Q: What does PBEsol give for the band of the bend of OH bonded to Hf (mixed with the Hf-O stretch of OH bonded to Hf; bend of OH bonded to Hf and Si; one mode per cell) at the reacting site after the step Hf-O-H* + SiCl4 → Hf-O-SiCl3* + HCl (earlier: HfCl4 binds at O-H and loses Cl as HCl, then H2O replaces the grafted group's Cl with OH, releasing HCl (three times)) on alpha-cristobalite SiO$_{2}$ (101) surface carrying 4.9 × 10¹⁴ single silanols/cm² (computational cell 1.6 nm² in area) (remark: not checked against measurements; a dipole slope is far from the other methods'; the product may have lower forms; less sure, as it couples to atoms that were held)?
A: The IR intensity per cell with the field normal to the surface is 9.5 km/mol.